Task: estimate the RPBE ΔSCF on r²SCAN+rVV10 geometries result for a surface Cu atom (bonded to H and 9 Cu, and to Si of the adsorbate; level with the adsorbate-free surface's top heavy atom; one of 2 alike) beside intact adsorbed SiH2(NMe2)2 on bare Cu(111) (coverage 1.14 per nm²) (remark: its lab check passed, but had no case like this).
Answer: binding energy of the Cu 2p3/2 photoemission line (zero at the Fermi level, calibrated using one measured line) 933.35 eV and Cu 2p3/2 BE shift from the substrate signal 0.54 eV

Task: estimate the HSE06 ΔSCF on r²SCAN+rVV10 geometries result for a surface Cu atom (bonded to O; 3.0 Å below the adsorbate-free surface's top heavy atom; one of 3 alike) beside reacted GaEt3 (split into C4H10Ga (on O) and C2H5CuO (with CuO from the slab, with no bond to the surface)) on bare (111) face of Cu2O (areal coverage of 0.81 per square nanometer) (remark: its lab check passed, but had no case like this; another termination may be more stable; the surface is metastable, as it has a lower form; includes a rearrangement of the slab; its calibration, in a metal, may not carry over; other products may be lower; less sure for a transition metal in a compound).
Answer: Cu 2p3/2 core-level binding energy (CLBE, from the surface's pre-adsorption vacuum level, aligned to one measured peak) 937.43 eV